Cu₄Se₃ (space group Fd3̄m) was studied in r2SCAN, where its interband ε2 (3 eV) equals 4.9 and its interband ε2 (5 eV) equals 7.5.